bare CoSi2(111), ending in a Si-Co-Si trilayer, Nb atom (in Cl3Nb; bonded to 3 Cl, and to 4 Si and 3 Co of the surface) of reacted NbCl5 (split into Cl3Nb (on Co and Si) and 2 × Cl (on Si)), coverage 0.91 per nm²
functional: r2SCAN+rVV10
remark: other products may be lower
shortest Nb–Cl bond length: 2.33 Å
longest Nb-Cl bond distance: 2.67 Å
d_min(Nb_ads–Si_surf): 2.46 Å
maximum Nb–Si bond distance to the substrate: 2.77 Å
d_min(Nb_ads–Co_surf): 2.66 Å
maximum Nb–Co bond distance to the substrate: 2.96 Å